{"compound": "Si(100)-(2×1) surface made up of H–Si–Si–OH dimers with all OH groups on one side of the row", "system": "band of the rock of CH3 bonded to C (mixed with the rock of CH3 bonded to N; C-C stretch of CH3 bonded to C; the highest in wavenumber of 3 such; 4 modes per cell) at the reacting site after the step O-H* + Hf(NEtMe)4 → O-Hf(NEtMe)3* + HNEtMe, supercell cross-section 1.2 nm²", "method": "GGA-PBEsol", "remark": "not checked against measurements; the product may have lower forms; rough, from few k-points", "IR intensity per cell summed over both in-plane directions [km/mol]": 22}
{"compound": "SiO2 (amorphous, surface OH: 4.1 nm⁻²)", "system": "band of the scissor of CH2 bonded to C and Si (one mode per cell) at the reacting site after the step O-H* + Si(nPr)Cl3 → O-Si(nPr)Cl2* + HCl, supercell cross-section 1.5 nm²", "method": "GGA-PBEsol", "remark": "not checked against measurements; one small patch, and a learned potential made the glass; the product may have lower forms", "surface-normal component of the infrared intensity per cell [km/mol]": 0.1}